Calculated properties

| formula | space group | system | functional | result |
|---|---|---|---|---|
| PdZrF8 | P-1 | - | r2SCAN+rVV10 | density 4.60 g/cm³; energy above the lowest-energy combination of other phases 23 meV per atom; atomisation energy per atom 4.47 eV/atom |
| trigonal Ni3Mo2N4 | P-31m, no. 162 | - | r2SCAN | density 8.02 g/cm³; energy above the lowest-energy combination of other phases 130 meV per atom; atomisation energy per atom 5.09 eV/atom; DOS(EF) 0.25 per eV per atom |
| tetragonal Cu2SiO4 | I4_1/amd, no. 141 | double counting: following, bands: pbesol, kelvin: 600 | PBEsol+DMFT at 600 K | proportion of states on the magnetic ions at the poorer edge of the DMFT band gap, defined as 0 if the gap is absent or set by a broad band 39 % |
| tetragonal SiTeSe | I4_1/acd, no. 142 | - | r2SCAN+rVV10 | theoretical VBM–CBM gap 1.80 eV |
| cubic Ni4N | Pm-3m, no. 221 | double counting: fixed, kelvin: 600 | PBEsol+DMFT at 600 K with a fixed double counting, paramagnetic | band gap of the paramagnetic state from DMFT 0.0 eV; effective mass enhancement from dynamical mean-field theory 2.20; Sommerfeld coefficient γ per formula unit from DMFT 48.1 mJ/(mol K²); largest long-lived local moment of the paramagnet along a single axis from dynamical mean-field theory 0.60 μB; maximum root-mean-square z component of the instantaneous local moment in DMFT 1.07 μB |
| Zn2Ti2O5 | Cm | - | r2SCAN+U | ΔHf -2.48 eV/atom |
| CrVO4-type InVO4 | - | - | HSE06 | theoretical VBM–CBM gap 4.70 eV |
| monoclinic Ba2Sr2BeO5 | C2/m, no. 12 | - | r2SCAN | energy above the lowest-energy combination of other phases 88 meV per atom; atomisation energy per atom 5.39 eV/atom |
| orthorhombic BaHfSe3 | Pnma, no. 62 | - | r2SCAN+rVV10 | ΔHf -1.91 eV/atom |
| triclinic NbF | P1, no. 1 | - | r2SCAN | ΔHf -2.04 eV/atom |
| monoclinic Sr2Sc2O5 | P2_1/c, no. 14 | - | r2SCAN+rVV10 | magnetic moment 0.00 μB per atom |
| rhombohedral NaCd2InS4 | R32, no. 155 | start: HSE06 | G0W0 from HSE06 | minimum direct G0W0 band gap (HSE06 starting point) 3.48 eV; G0W0 offset of the lowest direct gap above the band gap (HSE06 starting point) 0.00 eV |